DFT results

## SnGeSi2O8 (space group P321), P321 order with 100% unlike pairs
PBEsol+D3 results
remark: doubtful: it includes the strain energy of another functional's geometry
energy relative to the P3 order: 0.140 meV/atom

## GeSi₃O₈ (space group P321, no. 150)
PBE+D3 results
remark: doubtful: it includes the strain energy of another functional's geometry
energy relative to the P3 order: -4.097 meV/atom